Simulation summary

A surface Ti atom (bonded to H and 9 Ti; level with the adsorbate-free surface's top heavy atom; one of 2 alike) beside the adsorbed product of the step H2O → OH* + H* (H2O dissociates at a bond to H) on clean Ti(0001) (areal coverage of 0.84 per square nanometer) was studied in r2SCAN+rVV10 (remark: the product may have lower forms), where its r(Ti-H) equals 1.98 Å, its Ti-Ti bond length (min) equals 2.76 Å and its upper end of the Ti–Ti bond-length range equals 2.98 Å.